HSE06 run on Pb2SnCdTe4 (space group R-3m) (remark: doubtful: it includes the strain energy of another functional's geometry) finished: formation energy from the elements = -0.39 eV atom⁻¹
EAM (force field) run on Zr2FeCo2 (space group Immm) finished: bulk modulus K = 179 GPa